Simulation summary

In the lab, BN (P63/mmc) shows a band gap of 6.4 eV (hexagonal, approximate). We ran GW (G₀W₀@PBE) on h-BN [P63/mmc] and found that its theoretical band gap E$_g$ is 4.9 eV.

When YAlO3 [R-3c] (+1% biaxial strain in the (0001) plane) is calculated with rev-vdW-DF2, the theoretical band gap E$_g$ is 5.0 eV.

When Mg2Pb [Fm-3m] (at 2 GPa) is calculated with WC, the theoretical band gap E$_g$ is 0.0 eV.

We ran hybrid DFT (HSE06) on NaScO$_2$ [I4$_1$/amd] (under 1.5 GPa) and found that its theoretical band gap E$_g$ is 5.3 eV.

We ran DFT (PBE) on GaAl4P5 [Imm2] (-0.5% uniaxial strain along [010]) and found that its theoretical band gap E$_g$ is 1.6 eV.

We ran HSE06+D3(BJ)-ATM on Cd$_5$HgSe$_6$ [P3m1] and found that its theoretical band gap E$_g$ is 1.1 eV.

We ran HSE06@PBE on YAl$_2$N$_3$ [Cmc2$_1$] and found that its theoretical band gap E$_g$ is 3.6 eV.

We ran DFT (LDA) on buetschliite (K$_2$CaC$_2$O$_6$) (under biaxial strain of +1.5% in the (0001) plane) and found that its theoretical band gap E$_g$ is 4.3 eV.

In experiments on unstrained WS2 (P63/mmc), the band gap is 1.4 eV (bulk, indirect). When tungsten(IV) sulfide [P6$_3$/mmc] (biaxially strained by +1% in the (0001) plane, cell otherwise fixed) is calculated with DFT (PBE), the theoretical band gap E$_g$ is 0.9 eV.

As measured, unstrained KNiF3 (cubic perovskite, Pm-3m) has a band gap of 6.2 eV (approximate value). When perovskite potassium trifluoronickelate (under biaxial strain of -1.5% in the (001) plane) is calculated with DFT (r2SCAN), the theoretical band gap E$_g$ is 3.2 eV.

When ZrCoP [F-43m] is calculated with DFT (PBE), the theoretical band gap E$_g$ is 1.3 eV.

When HfNb$_2$TiSi$_4$ [R3m] is calculated with vdW-DF-cx, the theoretical band gap E$_g$ is 0.0 eV.